Within HISS, As on O's site in alpha-Al2O3 (R-3c) (net spin 0 μB at charge +1 and 1 μB at charge 0) (remark: a lower electronic state was found; such values missed their lab check) is found to have a vertical emission energy for radiative electron capture at charge state +1 of 2.24 eV, a vertical optical transition energy for electron ionization at q = 0 of 6.81 eV, a vertical emission energy for radiative hole capture at charge state 0 of 2.64 eV and a vertical photoionisation energy for hole release from charge state +1 of 7.21 eV.
Within DD-r2SCAN, a silver-for-indium substitution (Ag_In) in indium phosphide (total magnetic moment 2 μB for q = 0 and 1 μB for q = -1) (remark: such values missed their lab check) is found to have a vertical emission energy for radiative electron capture at charge state 0 of 0.97 eV, a vertical optical transition energy for electron ionization at q = -1 of 1.18 eV, a vertical emission energy for radiative hole capture at charge state -1 of 0.30 eV and a vertical photoionisation energy for hole release from charge state 0 of 0.51 eV.
A technetium-for-titanium substitution (Tc_Ti) in tetragonal STO (No. 140) (total magnetic moment 1 μB for q = +2 and 2 μB for q = +1) was studied in DFT-r2SCAN (remark: depends on the cell's size; may include a distortion of the host itself; such energies were too low in their lab check), where its vertical emission energy for radiative electron capture at charge state +2 equals 0.50 eV, its vertical optical transition energy for electron ionization at q = +1 equals 2.02 eV, its vertical emission energy for radiative hole capture at charge state +1 equals 0.29 eV and its vertical photoionisation energy for hole release from charge state +2 equals 1.81 eV.
A gold-for-silicon substitution (Au_Si) in zinc blende SiGe (atomically ordered alloy, net magnetization 2 μB/cell (q = +1), 1 μB/cell (q = 0)) was studied in DFT-r2SCAN (remark: the spin is unsure; a lower electronic state was found; such energies were too low in their lab check), where its vertical emission energy for radiative electron capture at charge state +1 equals 0.67 eV and its vertical photoionisation energy for hole release from charge state +1 equals 0.10 eV.
Within DFT-HSE06, interstitial W in monoclinic HfO2 (P21/c) (net spin 1 μB at charge +3 and 0 μB at charge +2) (remark: the host also self-traps holes; such energies were too low in their lab check) is found to have a vertical emission energy for radiative hole capture at charge state +2 of 2.29 eV and a vertical photoionisation energy for hole release from charge state +3 of 4.01 eV.
Within DFT-r2SCAN, Au on Si's site next to interstitial Si in diamond cubic Si (Fd-3m) (net spin 1 μB at charge 0 and 0 μB at charge -1, in a metastable form at charge -1) (remark: it has rearranged away from the named sites; one charge is never the lowest (negative U); one charge would lose its carrier to a band; such energies were too low in their lab check) is found to have a vertical emission energy for radiative hole capture at charge state -1 of 0.77 eV.
Within DD-r2SCAN, an arsenic-for-gallium substitution (As_Ga) in monoclinic gallium(III) oxide (at the Ga site with 4 O neighbors (average distance 1.84 Å), spin moment 0 μB in the +2 charge state and 1 μB in the +1 charge state) (remark: one charge is never the lowest (negative U); the host also self-traps holes; such values missed their lab check) is found to have a vertical emission energy for radiative hole capture at charge state +1 of 2.00 eV.
A cobalt-for-titanium substitution (Co_Ti) in anatase titanium dioxide (No. 141) (total magnetic moment 4 μB for q = -1 and 3 μB for q = -2) was studied in DFT-HSE06 (remark: such energies were too low in their lab check), where its vertical emission energy for radiative electron capture at charge state -1 equals 0.50 eV and its vertical optical transition energy for electron ionization at q = -2 equals 2.24 eV.